Simulation summary

r2SCAN predicts that BaSr3Nb4O12 [P4/mmm, #123] has a Ba 5d contribution to N(E_F) in states per eV per Ba atom of 0.054, a Sr 4d contribution to N(E_F) in states per eV per Sr atom of 0.045, a Nb 4d contribution to N(E_F) in states per eV per Nb atom of 1.00 and an O 2p contribution to N(E_F) in states per eV per O atom of 0.055.
r2SCAN gives Ca2Cu [Pnma, #62] a Ca 3d contribution to N(E_F) in states per eV per Ca atom of 0.61 and a Cu 3d contribution to N(E_F) in states per eV per Cu atom of 0.048.